TaFe₂ (space group P6₃/mmc, No. 194)
functional: r²SCAN
volume: 13.5 Å³ per atom

BaIn₂Ge₂ (10-11) (space group P-3m1, No. 164)
functional: GGA-PBEsol
WF: 3.43 eV